{"formula": "RuNi5", "sg": "Pmmn", "xc": "PBEsol", "E_f [eV per atom]": 0.08}
{"formula": "orthorhombic Zn3Cu2PdScHf2", "sg": "#38", "xc": "PBEsol", "E_f [eV per atom]": -0.36}